Task: estimate the r2SCAN result for Zn at the coincidence interface of Ru(0001) with Ta-terminated WC-type TaN(0001) (most stable site, one solute atom per 1.01 nm², matched at 16:13 surface cells, rotated by 13.9°, TaN strained by 2.2% and 2.2%) (remark: an idealized interface, with no sites tried inside the TaN).
Answer: shortest Zn-Ru distance from the solute 2.50 Å, shortest Zn-Ta distance from the solute 2.55 Å, Bader charge of the Zn solute 0.09 e and Voronoi volume of the Zn solute 14.1 Å³